Calculated properties

Within r²SCAN, tetragonal Li₂ZnO₂ (space group No. 115) is found to have a density of 3.93 g/cm³, an energy above competing phases of 90 meV/atom and a cohesive energy of 3.84 eV/atom.
Within GGA-PBE, orthorhombic NbPS (space group No. 71) is found to have a density of 5.27 g/cm³, an energy above competing phases of 58 meV/atom, a cohesive energy of 5.36 eV/atom and a states at Fermi level of 0.64 per eV per atom. In experiments on NbPS (Immm), the density is 5.29 g/cm³ (powder).
Within r²SCAN, schafarzikite-type MgSb₂O₄ is found to have a density of 5.11 g/cm³, an energy above competing phases of -53 meV/atom and a cohesive energy of 4.51 eV/atom. In the lab, MgSb2O4 (P42/mbc) shows a density of 5.09 g/cm³.